DFT results

monoclinic GaAl$_2$InBAs$_5$ (space group Cm), (001)-plane biaxial strain: +3% by r2SCAN => strain energy 15.77 meV/atom, mean in-plane normal stress in the tension-positive convention 3.724 GPa